formula	symmetry	case	theory	remark	result
Co4FeNb	F-43m, No. 216	neutral point defect Co_Fe, 24-atom cell, from the pure elements	OFR2	doubtful: it includes the strain energy of another functional's geometry	ΔEf 0.08 eV
BrTeY	Pmmn, No. 59	-	rVV10	-	computed widest gap in the density of states around EF 1.203 eV; computed ε(lowest unoccupied) − ε(highest occupied) 1.203 eV
Ba2OSnSr	P4/mmm, No. 123	-	AM05	-	bulk modulus B0 42 GPa
strontium hexafluorotitanate	Fm-3m, No. 225	vanadium substitutional on Ti, 1 in 4	revTPSS	-	total magnetic moment per cell 1 μ_B; maximum atom-resolved spin moment 0.969 μ_B
sulvanite-type copper vanadium telluride	-	point defect W_V, 1 in 4	PBEsol	doubtful: the moment doesn't fit the electron count, so bands are partly filled on this k-mesh	total magnetic moment per cell 0.703 μ_B; maximum atom-resolved spin moment 0.237 μ_B
Mo4Nb	I4/m, No. 87	(110) facet, 15.0 Å film	r2SCAN	-	surface energy σ 3.29 J m-2
Mg3Nb6O11	P-3m1, No. 164	point defect Li_Nb, 1 in 12	r2SCAN	-	computed ε(lowest unoccupied) − ε(highest occupied) 0.000 eV
Sr3Al3Si2NbO14	P321	-	r2SCAN	-	enthalpy of formation -3.33 eV per atom